First-principles data

## L12 NbRh$_{3}$
r2SCAN+rVV10 results
formation energy: -0.58 eV per atom

## Rb$_{2}$Ta$_{3}$SnSb$_{4}$ (space group R$\bar{3}$m, #166)
r2SCAN+rVV10 results
magnetic moment: 0.00 μB per atom